Calculated properties

amorphous InGaZnO4 (cooled at 270 K/ps), O atom (bonded to 2 Ga and 1 Zn at 1.84 to 1.94 Å), defect-free, quenched sample 6
functional: r2SCAN with semicore states
remark: such values missed their lab check; a learned potential made the glass
quadrupole coupling C_Q of ¹⁷O: 5.53 MHz